[MACE-MPA-0 (machine-learned potential)] Mg₂SSe in Cm, monoclinic: cell volume per atom = 25 Å3/atom
[MS2] Na₂Ti₂Sb₂O in I4/mmm, tetragonal: magnetization M = 0.1 μB/atom
[optB88-vdW] WNbSe₂Te₂ in P3m1, trigonal: density of electronic states g(E) within roughly 0.2 eV on either side of the Fermi level = 0.586 states/eV per atom
[HSE06@PBE] Bi2O2Se in I4/mmm, -1.6% uniaxial strain along [001]: calculated band gap = 1.1 eV
[DFT-PBEsol] Mg₄SeTe₃ in Pmm2, orthorhombic: ρ_calc = 3.693 g/cm3, nearest-neighbor distance averaged over all atoms = 2.685 angstrom, a-axis length = 4.467 angstrom, unit-cell parameter b = 8.956 angstrom, lattice parameter c = 6.284 angstrom, mean distance between the magnesium site and the 4 closest atoms = 2.736 angstrom
[DFT-PBE] zinc hafnium tin nitride (Zn₂HfSnN₄) in Pc, monoclinic, at 16 GPa: cell volume per atom = 13 Å3/atom
[PET-OMAD-S (machine-learned potential)] InGaAsBi in Pmm2, orthorhombic: cell volume per atom = 30 Å3/atom
[LAK] InB₂N₃ in Cm, monoclinic: cell volume per atom = 11 Å3/atom